Computed values

According to r2SCAN+rVV10, the cubic NbN(100)/hexagonal ZnO(10-10) interface (remark: this method failed a lab check: work of separation) has a work of separation per unit area of 1.57 J m⁻². According to r2SCAN+rVV10 with HSE06 band edges, the InSe(0001) [P-6m2]/trigonal BaMg2P2(0001) heterojunction has a valence band step from BaMg2P2 to InSe of -1.01 eV and a conduction band step from BaMg2P2 to InSe of -1.67 eV. According to r2SCAN+rVV10 with HSE06 band edges, the tetragonal PbTiO3(100)/rhombohedral CaGa2As2(10-14) heterojunction has a valence band step from CaGa2As2 to PbTiO3 of -3.15 eV and a conduction band step from CaGa2As2 to PbTiO3 of -0.698 eV. At the r2SCAN+rVV10 level, Cmcm YBO3(100) on P63/mmc WSe2(0001) shows a work of separation per unit area of 0.444 J m⁻², a shortest interatomic distance across the interface of 2.93 Å and a dipole potential step across the interface of 0.146 eV. At the r2SCAN+rVV10 with HSE06 band edges level, the TiSe2–monolayer GaSe interface (remark: this method failed a lab check: a barrier's change between two contacts, against spectra) shows a Schottky barrier height for electrons of 2.01 eV and a Schottky barrier height for holes of 0.983 eV. At the r2SCAN+rVV10 level, Pnma SrY2O4(100) on P63mc CdS(10-10) shows a work of separation per unit area of 0.527 J m⁻², a shortest interatomic distance across the interface of 2.16 Å and a dipole potential step across the interface of -1.21 eV. At the DFT-r2SCAN level, ZrZn2Sn (space group #123) shows a volumetric mass density of 7.80 g/cm³, a decomposition energy ΔE_d (compound minus competing phases) of -5 meV per atom, an energy of cohesion of 3.32 eV atom⁻¹ and a density of states at the Fermi level of 0.26 per eV per atom. At the HSE06 with spin–orbit coupling level, the junction between Al0.4375Ga0.5625P and In0.125Ga0.875P (substrate: Al0.5625Ga0.4375P(001)) shows a conduction band step from Al0.4375Ga0.5625P to In0.125Ga0.875P of 0.227 eV, a valence band step from In0.125Ga0.875P to Al0.4375Ga0.5625P of -0.315 eV, a calculated E_g(Al0.4375Ga0.5625P) of 2.23 eV and a calculated E_g(In0.125Ga0.875P) of 2.14 eV.